argutite (germanium dioxide), (100) surface plane, 6.7 Å film / PBE+D3(BJ) / E_vac − E_CBM 6.3 eV
FeB-type MnB [Pnma], (001) surface, 8.1 Å film / r2SCAN meta-GGA / net magnetization 1.1 Bohr magnetons per atom